1. low-density non-crystalline InGaZnO4 (mass density 5.53 g/cm³), O atom (of a hydroxyl; neighbours Ga at 1.98 Å (which has 5 O), Zn at 2.04 Å (5 O), Ga at 2.26 Å (5 O); H at 0.967 Å; 0.97 Å from the defect) at interstitial H (charge +1; as a hydroxyl; nearest metals Zn at 2.4 Å, Ga at 2.6 Å, Ga at 2.6 Å, In at 3.1 Å and Zn at 3.2 Å): HSE06 on r2SCAN geometries (remark: such values missed their lab check; a learned potential made the glass) ¹⁷O quadrupolar coupling constant C_Q -6.29 MHz, asymmetry ηQ of the quadrupole coupling tensor 0.54